Computed values

With DFT-PBEsol, we obtain for BaCaZn₂Ge₂(112̄0) in P3̄m1, #164 (6.5 Å thick film) a surface energy of 0.98 J/m². Calculations on a sheet of PdPS (palladium phosphide sulfide) in Pbcn, #60 (2-layer slab) with HSE06+D3 yield a cleavage energy of 0.44 J/m². Calculations on a substitutional Mg impurity at the Mo site (MgMo) in ε-molybdic oxide (on 1 of 8 sublattice sites) with rVV10 yield a net spin moment of the cell of 2 μB and a largest spin moment on one atom of 0.679 μB. With PET-OMat-S (machine-learned potential), we obtain for Ag₇Sn₃ in C2/m, #12 a shear modulus (Hill average) of 14.44 GPa, a Young's modulus (Hill average) of 40.56 GPa, a Poisson's ratio (Hill average) of 0.404, a longitudinal speed of sound in a polycrystal of 3.119 km/s, a transverse speed of sound in a polycrystal of 1.250 km/s and an elastic Debye temperature of 155.4 K. With WC, we obtain for Mg₂ZnCdSSe₃ in Cm, #8 a hole mass (harmonic mean over directions) of 0.411 m_e. With optB86b-vdW, we obtain for Pd₂AsTe(112̄0) in P6̄m2, #187 (9.9 Å thick film) (remark: doubtful) a density of states within about 0.2 eV of the Fermi level of 0.528 states/eV per atom. Calculations on Cu2Al2Se2TeS in P1 with DFT-r2SCAN yield a density of 4.691 g/cm³, a mean distance to the nearest neighbour of 2.357 Å, a lattice constant a of 5.628 Å, a lattice constant b of 5.638 Å, a lattice constant c of 6.801 Å and a mean distance from Te to its 4 nearest neighbours of 2.573 Å. Calculations on a neutral O interstitial in YbCrO3 in Pnma (40-atom cell) with DFT-PBEsol (remark: 4f levels left out; 4f moments left out) yield a net spin moment of the cell of 24 μB and a largest spin moment on one atom of 2.745 μB. Calculations on the (001) surface of RbNaZnS2 in C2/c (10.6 Å film) with HISS+SOC yield a computed smallest direct gap of 3.585 eV. Calculations on cubic perovskite rubidium trifluorocadmate with HSE06@PBE yield a computed band gap of 5.09 eV. Calculations on MgPt₂Al(1 0 0) in I4/mmm, #139 (4.1 Å thick film) with vdW-DF-cx (remark: doubtful) yield a work function of 3.97 eV. With rVV10, we obtain for a sheet of BiRhBr₆ in C2, #5 (2-layer slab) a mean electron mass of 3.51 electron masses. With DFT-r2SCAN, we obtain for a substitutional W impurity at the Ir site (WIr) in A15 Nb₃Ir (on 1 of 8 sublattice sites) a lattice constant a of 5.157 Å, a mean distance from the doped site to its 12 nearest neighbours of 2.883 Å and a change in volume per atom of 0.400 %. With DFT-HSE06, we obtain for Mg₂LaSnGe(1 0 0) in I4mm, #107 (11.0 Å thick film) (remark: doubtful) a density of states within about 0.2 eV of the Fermi level of 0.407 states/eV per atom. With DFT-r2SCAN, we obtain for SrGaSb in Pnma a lattice constant a of 8.225 Å, a lattice constant b of 4.860 Å, a lattice constant c of 9.222 Å, a density of 5.028 g/cm³, a mean distance to the nearest neighbour of 2.926 Å and a shortest distance between two atoms of 2.687 Å. With DFT-HSE06, we obtain for a substitutional Cl impurity at the Te site (ClTe) (site 1 of 3) in MgCd₅Te₆ in P4̄m2, #115 (on 1 of 12 sublattice sites) (remark: doubtful) a net spin moment of the cell of 0.000 μB and a largest spin moment on one atom of 0.000 μB. With DFT-PBEsol, we obtain for the (100) surface of Y3GeTe2 in Immm (8.4 Å film) a density of states within about 0.2 eV of the Fermi level of 0.504 states/eV per atom. With DFT-r2SCAN, we obtain for a substitutional Pt impurity at the W site (PtW) in WAs₂ (tungsten diarsenide) in C2/m, #12 (doped with 16.7% platinum) a lattice constant a of 9.081 Å, a lattice constant b of 3.447 Å, a lattice constant c of 7.689 Å, a mean distance from the doped site to its 11 nearest neighbours of 2.909 Å and a change in volume per atom of 2.212 %. With DFT-r2SCAN, we obtain for a substitutional Lu impurity at the Y site (LuY) in YScSb₂ in R3̄m, #166 (on 1 of 7 sublattice sites) a lattice constant a of 4.271 Å, a lattice constant c of 20.89 Å, a mean distance from the doped site to its 6 nearest neighbours of 3.046 Å and a change in volume per atom of -0.492 %. With rev-vdW-DF2, we obtain for FeCoNi₄S₈ in I4̄m2, #119 a density of states within about 0.4 eV of the Fermi level of 0.547 states/eV per atom. Calculations on a sheet of Bi2In3SbTe9 in Cm (1 layer) with HSE06+D3 yield a cleavage energy of 0.22 J/m². With MS1, we obtain for a sheet of Bi₂In₂Sb₂Te₉ in Cm, #8 (2-layer slab) a computed band gap of 0.21 eV. Calculations on InGa₄P₄As(112̄0) in R3m, #160 (7.9 Å thick film) with SG4 yield an electron affinity of 3.95 eV. Calculations on Ba₂Pd₄ZnAs₃ in P4̄m2, #115 with DFT-PBEsol yield a density of states within about 0.4 eV of the Fermi level of 0.497 states/eV per atom.